Simulation summary

crystal & space group & system & theory & plasma energy of the conductivity under 0.5 eV by DMFT [eV] \\
\hline
MnFe$_3$Si$_4$ & R3, rhombohedral & double counting: fixed, bands: pbesol, kelvin: 600, wavelength: 5000 & PBEsol+DMFT at 600 K with a fixed double counting, paramagnetic, from the conductivity under 0.5 eV & 2.99 \\